Simulation summary

PBEsol run on cubic ScNiAs in F-43m, cubic, under biaxial strain of -1.5% in the (001) plane finished: strain energy Es = 5.825 meV per atom, average of the two in-plane principal stresses (tension taken as positive) = -3.856 GPa
PBEsol run on hexagonal Zr₃C₂P in P6₃/mmc, hexagonal finished: lowest optical phonon frequency at Γ (imaginary shown as negative) = 85.69 cm⁻¹, phonon contribution to the basal-plane electrical resistivity at 300 K = 19.25 micro-ohm cm, phonon-limited electrical resistivity ρc at 300 K = 70.37 micro-ohm cm, electron-phonon coupling parameter = 0.384, electron MFP at 300 K = 6.944 nm